Within DFT-r2SCAN, monoclinic NiCoY₆Te₂ (space group #6) is found to have a mean distance from Co to its 2 nearest neighbours of 2.417 Å and a mean distance from Ni to its 2 nearest neighbours of 2.417 Å.